formula	symmetry	system	theory	work function [eV]	measured
C3 Ti1 V2	C2/m, No. 12	(10-1) surface	r2SCAN meta-GGA	4.0	-
Mo1 Zr5	C2/m, No. 12	(31-2) surface	r2SCAN meta-GGA	4.0	-
C2 Mo1 Sc1	P6<sub>3</sub>/mmc, No. 194	(11-28) surface	r2SCAN meta-GGA	3.9	-
Ta2Os4ZnSn	P4/mmm	(312) surface	r2SCAN meta-GGA	4.5	-
Sc12C5S7	P-31m	(11-20) surface	r2SCAN meta-GGA	3.6	-
O2 V1	Pbcn, No. 60	(100) surface	r2SCAN meta-GGA	7.2	O2 V1 (P21/c): work function = 4.81 eV
B1 C2 Lu2	I4/mmm, No. 139	(110) surface	GGA-PBEsol	3.0	-
CrB4	Immm	(100) surface, no spin	r2SCAN meta-GGA	4.7	-